Crystal, Symmetry, Case, Theory, Remark, max. atomic spin moment ms [Bohr magnetons]
SbVO4, I-4m2, -, PBEsol, not the ground state; doubtful, 1.331
demicheleite-(Cl) (BiSCl), Pnma, "neutral Cl vacancy, 24-atom cell", r2SCAN, -, 0.146
K2MgMnF6, "C2/m, No. 12", -, LDA, -, 4.863